Calculated properties

Calculations on an O atom (bonded to 2 Si at 1.64 to 1.65 Å with an angle of 134°; 2.5 Å from the defect's centre; 2.1 Å into the amorphous SiO2 from the interface) at an O vacancy (charge 0; 0.7 Å into the amorphous SiO2 from the interface) in a stack of SiO2 on Si0.5Ge0.5(001) strained to Si with HSE06 ΔSCF (remark: atoms' shifts narrowly missed their lab check; one small model of the interface; the alloy is an ordered stand-in) yield an E_B(O 1s, with defect) − E_B(O 1s, same atom without defect) of -0.40 eV.
With LAK ΔSCF on r²SCAN geometries, we obtain for an O atom (neighbours Zn at 2.00 Å (which has 5 O), Zn at 2.01 Å (4 O), Zn at 2.11 Å (5 O), Zn at 2.12 Å (4 O), In at 2.24 Å (6 O); 3.9 Å from the defect) at interstitial H (charge -1; as H on metal; nearest metals Zn at 1.6 Å, Zn at 1.7 Å, Zn at 2.9 Å, Zn at 3.2 Å and Zn at 3.2 Å) in amorphous In-Zn-O with In:Zn = 1:5 (remark: not checked against measurements; a learned potential made the glass; usually not the lowest form at this charge; includes a lasting rearrangement of the glass; without the cell's charged background, about 0.2 eV higher per unit of positive charge) a ΔE_B(O 1s) with respect to the pristine-film O average of -0.17 eV.
With r²SCAN ΔSCF on r²SCAN+rVV10 geometries, we obtain for a surface O atom (bonded to 2 H and 2 La; donating an H bond to O; 0.2 Å below the adsorbate-free surface's top heavy atom) beside reacted Cl2 (split into 2 × Cl (on La)) on hydroxylated hexagonal La₂O₃(0001) (10.0 OH/nm²) (coverage 0.83 per nm²) (remark: its lab check passed, but had no case like this; one of several forms of this termination; the surface is metastable, as it has a lower form; the substrate's O line converged slowly; other products may be lower; a little less sure, as it converged slowly) an oxygen 1s core-electron binding energy shift (ΔCEBE) from the same level in the substrate of 4.88 eV and a core-hole screening contribution to the O 1s BE shift relative to the substrate signal of 2.10 eV.
Calculations on an O atom (of a hydroxyl; neighbours Ga at 2.09 Å (which has 6 O), In at 2.14 Å (4 O), In at 2.26 Å (6 O); H at 0.990 Å; 0.99 Å from the defect) at two interstitial H from a split H2 (charge 0; as one H on metal and a hydroxyl; the metals nearest to either H are In at 1.8 Å, Ga at 2.6 Å, In at 2.7 Å, In at 2.7 Å and In at 2.8 Å) in amorphous In-Ga-O with In:Ga = 2:1 with LAK ΔSCF on r²SCAN geometries (remark: a learned potential made the glass) yield a ΔE_B(O 1s) with respect to the pristine-film O average of 1.85 eV.